Calculated properties

Task: estimate the r2SCAN+rVV10 result for BaPd2Bi2 in P2_1/m.
Answer: real part of the relative permittivity at 633 nm -4.7 and optical dielectric constant (imaginary part, 633 nm) 9.0

Task: estimate the r²SCAN result for ZrAg2Zn in F-43m.
Answer: real part of the relative permittivity at 633 nm 1.4 and optical dielectric constant (imaginary part, 633 nm) 13

Q: What does r2SCAN+rVV10 give for AgIrBr6 in C2/m?
A: The real part of the relative permittivity at 633 nm is 2.3 and the optical dielectric constant (imaginary part, 633 nm) is 1.3.

Q: What does r²SCAN give for Zn4Ga3 in Immm?
A: The real part of the relative permittivity at 633 nm is -43 and the optical dielectric constant (imaginary part, 633 nm) is 24.

Task: estimate the r²SCAN result for YMg3Cu in I4mm.
Answer: real part of the relative permittivity at 633 nm -6.1 and optical dielectric constant (imaginary part, 633 nm) 15

Q: What does r²SCAN give for Mg5PdAg4 in P4/mmm?
A: The real part of the relative permittivity at 633 nm is -13 and the optical dielectric constant (imaginary part, 633 nm) is 11.

Task: estimate the r²SCAN result for Sc2HfGa in P4/mmm.
Answer: real part of the relative permittivity at 633 nm -3.0 and optical dielectric constant (imaginary part, 633 nm) 18

Task: estimate the r²SCAN result for La2AuZn7 in P-4m2.
Answer: real part of the relative permittivity at 633 nm -10 and optical dielectric constant (imaginary part, 633 nm) 14

Q: What does r²SCAN give for CaNi2GeP in I4mm?
A: The real part of the relative permittivity at 633 nm is 1.9 and the optical dielectric constant (imaginary part, 633 nm) is 8.6.

Task: estimate the r²SCAN result for PdPtZn6 in Fmmm.
Answer: real part of the relative permittivity at 633 nm -17 and optical dielectric constant (imaginary part, 633 nm) 14

Task: estimate the r²SCAN result for Y4Cu3Ga in R-3m.
Answer: real part of the relative permittivity at 633 nm -0.20 and optical dielectric constant (imaginary part, 633 nm) 12

Q: What does r²SCAN give for ScCo3Si2 in P6/mmm?
A: The real part of the relative permittivity at 633 nm is -2.2 and the optical dielectric constant (imaginary part, 633 nm) is 12.